Simulation summary

r2SCAN+rVV10 run on amorphous form of AlOF, ligand transfer F* + Ga(NMe2)3 → NMe2* + GaF(NMe2)2, which hands NMe2 to a top Al atom (originally bonded to 4 F and 2 O), 1.39 nm² cell (remark: one site of one small amorphous model; the starting site has a lower form) finished: equilibrium length of the newly formed N-Al bond in the optimized product structure = 2.11 Å